Computed values

Q: What does r2SCAN give for hafnium lead carbide (space group P63/mmc, no. 194)?
A: The crystal density is 13.32 g cm⁻³, the energy relative to the most stable decomposition products is -40 meV per atom, the cohesive energy Ec is 6.51 eV atom⁻¹ and the DOS at EF is 0.36 per eV per atom.

Q: What does r2SCAN give for CeMgHg2 (space group Fm-3m, no. 225)?
A: The crystal density is 9.49 g cm⁻³, the energy relative to the most stable decomposition products is 21 meV per atom, the cohesive energy Ec is 2.14 eV atom⁻¹ and the DOS at EF is 0.54 per eV per atom.

Q: What does r2SCAN give for Heusler Ni2ZrAl?
A: The crystal density is 6.95 g cm⁻³, the energy relative to the most stable decomposition products is 31 meV per atom, the cohesive energy Ec is 5.25 eV atom⁻¹ and the DOS at EF is 0.78 per eV per atom.

Task: estimate the r2SCAN result for KLiTe (space group P4/nmm, no. 129).
Answer: crystal density 3.20 g cm⁻³, energy relative to the most stable decomposition products -57 meV per atom and cohesive energy Ec 2.83 eV atom⁻¹

Q: What does PBEsol give for elpasolite Cs2NaLuCl6?
A: The crystal density is 3.80 g cm⁻³.

In the lab, CsPbBr3 (orthorhombic, Pnma) shows a density of 4.86 g/cm³.
Q: What does r2SCAN+rVV10 give for cesium lead tribromide (space group Cmcm, no. 63)?
A: The crystal density is 5.17 g cm⁻³, the energy relative to the most stable decomposition products is 10 meV per atom and the cohesive energy Ec is 3.15 eV atom⁻¹.

Task: estimate the r2SCAN result for BaZnIn3 (space group I4mm, no. 107).
Answer: crystal density 6.63 g cm⁻³, energy relative to the most stable decomposition products -3 meV per atom, cohesive energy Ec 2.62 eV atom⁻¹ and DOS at EF 0.37 per eV per atom

In the lab, KSbS2 (monoclinic, C2/c) shows a density of 3.26 g/cm³ (X-ray density).
Q: What does r2SCAN+rVV10 give for KSbS2 (space group R-3m, no. 166)?
A: The crystal density is 3.64 g cm⁻³, the energy relative to the most stable decomposition products is 64 meV per atom and the cohesive energy Ec is 3.27 eV atom⁻¹.

Task: estimate the r2SCAN result for molybdenum dihydride (space group Fm-3m, no. 225).
Answer: crystal density 7.67 g cm⁻³, energy relative to the most stable decomposition products 75 meV per atom, cohesive energy Ec 3.36 eV atom⁻¹ and DOS at EF 0.38 per eV per atom

Q: What does r2SCAN give for sodium zinc antimonide (space group P4/nmm, no. 129)?
A: The crystal density is 4.80 g cm⁻³, the energy relative to the most stable decomposition products is 9 meV per atom and the cohesive energy Ec is 2.11 eV atom⁻¹.

Task: estimate the r2SCAN result for elpasolite Cs2KAlF6.
Answer: crystal density 4.25 g cm⁻³, energy relative to the most stable decomposition products -34 meV per atom and cohesive energy Ec 4.57 eV atom⁻¹

Task: estimate the r2SCAN result for cubic tripotassium hexafluoroaluminate.
Answer: crystal density 2.75 g cm⁻³, energy relative to the most stable decomposition products 18 meV per atom and cohesive energy Ec 4.56 eV atom⁻¹

Q: What does r2SCAN+rVV10 give for Sr2TaN3 (space group C2/c)?
A: The crystal density is 6.29 g cm⁻³, the energy relative to the most stable decomposition products is -141 meV per atom and the cohesive energy Ec is 5.84 eV atom⁻¹.

Task: estimate the PBEsol result for Sr2SbH2 (space group I4/mmm).
Answer: crystal density 4.55 g cm⁻³ and DOS at EF 0.17 per eV per atom

Q: What does r2SCAN give for Cs2PbF6 (space group P-3m1, no. 164)?
A: The crystal density is 5.45 g cm⁻³, the energy relative to the most stable decomposition products is -65 meV per atom and the cohesive energy Ec is 3.71 eV atom⁻¹.

Q: What does r2SCAN+rVV10 give for rubidium lead tribromide (space group Cmcm, no. 63)?
A: The crystal density is 5.00 g cm⁻³, the energy relative to the most stable decomposition products is 8 meV per atom and the cohesive energy Ec is 3.13 eV atom⁻¹.